{"formula": "CsAlS2", "sg": "C2/c, #15", "case": "-2.25% uniaxial strain along [010], other dimensions held", "xc": "DFT-LDA", "effective mass of electrons [m_0]": 0.30}
{"formula": "Ba2LuO3F", "sg": "P4/nmm, #129", "xc": "GGA-PBEsol", "effective mass of electrons [m_0]": 0.65}
{"formula": "lutetia", "sg": "R-3c, #167", "xc": "GGA-PBEsol", "effective mass of electrons [m_0]": 0.38}
{"formula": "tetrachlorosilane", "sg": "I-43m, #217", "case": "at 1 GPa", "xc": "rVV10", "effective mass of electrons [m_0]": 0.72}